Computed values

- β-silicon nitride, silicon–magnesium complex (Si_N–Mg_Si), lowest-energy structure taken separately for each charge: HSE06 hybrid DFT (remark: the supercell may bias an open shell's anisotropy; not checked against measurements) slope of the formation energy with tensile biaxial strain in the (001) plane (charge 0) -344 meV/%, slope of the formation energy with tensile strain under uniaxial stress along [100] (charge 0, minimum over orientations) -170 meV/%, slope of the formation energy with tensile strain under uniaxial stress along [100] (charge 0, maximum over orientations) -61 meV/%
- titanium in P6₃/mmc, interstitial chlorine (Clᵢ) diffusion, along the fastest axis, parallel to the (001) plane, HCl and H₂ partial pressures of 1 bar each, dilute-solution approximation, compound formation neglected: RPBE + harmonic transition-state theory on rescaled r2SCAN geometries and vibrations (remark: not checked against measurements) log10 of the permeability in atoms/(m s) (100 °C) -10.9, log10 of the permeability in atoms/(m s) (400 °C) 1.5, log10 of the permeability in atoms/(m s) (800 °C) 7.4
- amorphous La₂Si₂O₇ network, one H2O molecule, guest stationary in the most stable position of one cell, its centre 1.77 Å from the nearest atom of the empty glass, nearest guest–host pair H–O at 1.46 Å: r2SCAN+rVV10 (remark: a learned potential made the glass; bonds of the glass change; for the intact gas, which may also react with the glass; the energy may include a settling of the glass; a lower site may be missing) harmonic wavenumber of the guest with the glass held still (highest mode) 3060 cm-1, harmonic wavenumber of the guest with the glass held still (2nd highest mode) 2480 cm-1, harmonic wavenumber of the guest with the glass held still (3rd highest mode) 1540 cm-1, harmonic wavenumber of the guest with the glass held still (4th highest mode) 1100 cm-1, harmonic wavenumber of the guest with the glass held still (5th highest mode) 940 cm-1, harmonic wavenumber of the guest with the glass held still (6th highest mode) 860 cm-1
- an N vacancy with added O near the interface of Si3N4 on the polar faces of GaN, 1.4 Å into the amorphous Si3N4 from interface 2, the N face, (000-1), of GaN against Si3N4: r2SCAN meta-GGA (remark: one site in one model; the same calculation in HSE06 missed its lab check) transition level above valence band of GaN (+1/-1) 1.94 eV